crystal	space group	system	method	substitution energy [eV]
HfZr5TiN7	Cm	P substituting for N (site 2 of 7), 1 in 21	PBEsol	2.65